DFT results

Compound; Case; Method; Remark; Segregation energy from a substitutional site in bulk Mo (negative if bound) [eV]
sigma-9 (114)[1-10] symmetric tilt grain boundary in bcc Mo containing Cu; replacing the most tightly squeezed molybdenum atom, one solute atom for every 0.84 nm²; DFT-r2SCAN; this method missed its lab check; -1.08